{"compound": "hexagonal boron nitride", "system": "hydrogen–vacancy defect pair (Hᵢ–Vac_B), at the measured lattice, charge 0, spin 1, about C2v symmetry", "method": "hybrid DFT (HSE06)", "combined contribution of all boron atoms to the net spin magnetisation [electrons]": 0.04, "combined contribution of all hydrogen atoms to the net spin magnetisation [electrons]": 0.09, "combined contribution of all nitrogen atoms to the net spin magnetisation [electrons]": 1.87}
{"compound": "beta-trisilicon tetranitride", "space_group": "P6₃/m", "system": "phosphorus–boron defect pair (P_Si–B_Si), +1 charge state, S = 1/2, symmetry close to C1", "method": "hybrid DFT (HSE06)", "combined contribution of all boron atoms to the net spin magnetisation [electrons]": -0.01, "combined contribution of all nitrogen atoms to the net spin magnetisation [electrons]": 1.01, "combined contribution of all phosphorus atoms to the net spin magnetisation [electrons]": 0.00, "combined contribution of all silicon atoms to the net spin magnetisation [electrons]": 0.00}